First-principles data

Formula & Symmetry & Functional & Remark & Total magnetic moment per atom [Bohr magnetons per atom] \\
\hline
MgCd2MoO6 & C2/m & r2SCAN & - & 0.00 \\
Co2AsTe2 & P63/mmc & r2SCAN+rVV10 & - & 0.00 \\
Al4P2S3 & Cc & r2SCAN & - & 0.00 \\
Pb2O(CO3) & C2/m & r2SCAN+rVV10 & - & 0.00 \\
trigonal Y$_{2}$SbI$_{2}$ & P$\bar{3}$m1, No. 164 & r2SCAN+rVV10 & - & 0.00 \\
cubic Li-Ru-Sn compound LiRu$_{2}$Sn & Fm$\bar{3}$m, No. 225 & r2SCAN & - & 0.36 \\
cubic Ru$_{2}$BeSi (ruthenium beryllium silicide) & Fm$\bar{3}$m, No. 225 & r2SCAN & - & 0.00 \\
cubic Sc-Zr-Pt compound ScZrPt$_{2}$ & Fm$\bar{3}$m, No. 225 & r2SCAN & - & 0.00 \\
TiNiSi-type OsNbSi & - & r2SCAN & - & 0.00 \\
monoclinic NdBiO$_{4}$ (neodymium bismuth oxide) & C2/c, No. 15 & r2SCAN & 4f moments left out & 0.00 \\
orthorhombic NaZn$_{2}$GaO$_{4}$ (sodium zinc gallium oxide) & Pmn2$_{1}$, No. 31 & r2SCAN & - & 0.00 \\
Hf2SeS & P-6m2 & r2SCAN & - & 0.00 \\
tetragonal ordered NaAgBr$_{1.5}$Cl$_{0.5}$ & P4/mmm, No. 123 & r2SCAN & - & 0.00 \\
Ba2BiRhO6 & Fm-3m & r2SCAN & - & 0.19 \\
rhombohedral TlCs$_{2}$SbI$_{6}$ & R$\bar{3}$, No. 148 & r2SCAN+rVV10 & - & 0.00 \\
rhombohedral K$_{2}$NaCu$_{3}$P$_{2}$ (potassium sodium copper phosphide) & R$\bar{3}$m, No. 166 & r2SCAN & - & 0.00 \\
rhombohedral ordered Sn$_{0.5}$Ge$_{0.5}$S & R3m, No. 160 & r2SCAN & - & 0.00 \\
rhombohedral GePBr$_{7}$ & R3, No. 146 & r2SCAN+rVV10 & - & 0.00 \\
rhombohedral Ca$_{2}$TiTaN$_{4}$ (calcium titanium tantalum nitride) & R$\bar{3}$m, No. 166 & r2SCAN & - & 0.00 \\
hexagonal CaTaP$_{2}$ (calcium tantalum phosphide) & P6$_{3}$/mmc, No. 194 & PBE & - & 0.00 \\
tetragonal Zr$_{2}$SiAsSe$_{2}$ & P$\bar{4}$m2, No. 115 & r2SCAN+rVV10 & - & 0.00 \\
orthorhombic Ca$_{3}$In$_{2}$P$_{4}$ (calcium indium phosphide) & Pnnm, No. 58 & r2SCAN+rVV10 & - & 0.00 \\
monoclinic Ni$_{4}$BeB$_{4}$ (nickel beryllium boride) & C2/m, No. 12 & r2SCAN & - & 0.00 \\
CaCd3In4 & P4/mmm & PBE & - & 0.00 \\
AlB2-type ZrB2 & P6/mmm & PBEsol & - & 0.00 \\
Ra2PdH4 & P-3m1 & r2SCAN & - & 0.00 \\
cubic Nb-Pd-Sn compound Nb$_{6}$PdSn & Pm$\bar{3}$, No. 200 & LDA & - & 0.00 \\
AgSbP2Se6 & R-3 & r2SCAN & - & 0.00 \\
trigonal PbAl$_{3}$Te$_{4}$ (lead aluminum telluride) & P$\bar{3}$m1, No. 164 & r2SCAN+rVV10 & - & 0.00 \\
IBr & Cmcm & HSE06+D3 & - & 0.00 \\
KMgI3 & R-3c & r2SCAN+rVV10 & - & 0.00 \\
monoclinic Hg$_{2}$NbCl$_{7}$ (mercury niobium chloride) & Cc, No. 9 & r2SCAN+rVV10 & - & 0.00 \\